| Formula | Space group | Theory | Formation energy [eV/atom] |
|---|---|---|---|
| rhombohedral GeVO<sub>3</sub> | No. 148 | r2SCAN+U | -2.04 |
| orthorhombic MgHfZn<sub>2</sub> | No. 59 | PBEsol | -0.14 |